Simulation summary

formula; space group; system; lab value; theory; calculated Eg [eV]
Lu4MgHgS8; F-43m; -; -; HSEsol; 1.8
(010)-oriented HfZrWN3 surface; Imm2; 4.5 Å slab; -; DFT-PBE; 0.0
ZnWO4; P2/c; (001) surface, 5.0 Å film; -; DFT-HSE06; 5.5
BaLa2HfO6; P2_1/c; -; -; WC; 3.6
zinc-blende InSb; F-43m; (110) surface, 14.1 Å film; bulk InSb (cubic, F-43m): band gap = 0.18 eV (300 K); PBE+D3; 0.4
Ga3SeS2; C2/m; -; -; r²SCAN+rVV10; 1.6
TaC; -; (001) film, about 11 Å thick, with Zr for the outermost Ta; -; DFT-PBE; 0.0
(11-20)-oriented wurtzite GaAs surface; P6_3mc; 4.1 Å slab; bulk GaAs (phase not stated): band gap = 1.42 eV (crystalline material); DFT-PBE; 1.8